Calculated properties

the reaction Al(CH3CH(CH2)CH3)2* → Al(CH3CH(CH2)CH3)* + CH3CH(CH2)CH3* on Al/Sc-terminated Al3Sc(111) | RPBE//rev-vdW-DF2 | activation barrier from the adsorbed reactant 0.84 eV
elementary step CH3NH* → CH3* + NH* on IrAl(110) with mixed Al/Ir termination | rev-vdW-DF2 (remark: this method missed its lab check; a lower path, on which other bonds change too, may exist) | activation barrier from the adsorbed reactant 1.99 eV
SiClF3_ad → SiF3_ad + Cl_ad on RhSi(011) (MnP-type, Si-terminated, axes b < a < c) | optB88-vdW//rev-vdW-DF2 (remark: the same calculation in rev-vdW-DF2 missed its lab check) | activation barrier from the adsorbed reactant 0.73 eV | energy of the transition state relative to the gas-phase reactant 0.33 eV
CH3CH2C(C)O* → CH3CHC(C)O* + H* on Mo(321) | RPBE//rev-vdW-DF2 | activation barrier from the adsorbed reactant 0.71 eV